Simulation summary

D019 MoCo3 (P63/mmc), Ru substituting for Co, 1 in 18
functional: PBE
a-axis lattice constant: 5.129 Å
unit cell dimension c: 4.106 Å
mean dopant-site bond length (CN = 12): 2.574 Å
change in average atomic volume: 1.544 %

VCoNiSi<sub>6</sub> (100) (I4mm), 3.6 Å slab
functional: r2SCAN
computed E<sub>g</sub>: 0.00 eV

HfNbCN (R3m), (11-20) surface, 6.4 Å film
functional: PBE
WF: 3.62 eV

antiferrodistortive SrTiO<sub>3</sub> (100), 8.2 Å slab
functional: MACE-MPA-0 (machine-learned potential)
remark: doubtful: the cells may differ in a second way, such as a distortion that only some of them made, so their differences needn't come from the stated change
surface energy γ: 0.96 J/m^2